Computed values

Compound  Space group  Case  Functional  Result
Ba2NdSbO6  R-3  -2.4% uniaxial strain parallel to [0001]  PBEsol  lattice constant a 6.097 Å; c lattice constant 14.34 Å; density 6.872 g/cc; mean nearest-neighbour distance 2.187 Å; d_min(Ba–first shell) 2.780 Å; first-shell Ba bond distance (max.) 3.325 Å
Mg3HgZn2O6  P3m1  -  MACE-MPA-0 (machine-learned potential)  G_VRH 30.80 GPa; isotropic Young's modulus in the Voigt–Reuss–Hill (VRH) scheme 84.43 GPa; elastic stiffness constant C11 159.7 GPa; elastic stiffness constant C12 88.08 GPa; elastic stiffness constant C13 78.09 GPa; elastic stiffness constant C33 173.1 GPa
As2S2Te  I41md  -  PBEsol  lattice constant a 7.941 Å; c lattice constant 8.581 Å; average of the 4 shortest interatomic distances from the As site 2.565 Å
BaSnTi2O7  Imma  -  LDA  me* 0.43 m₀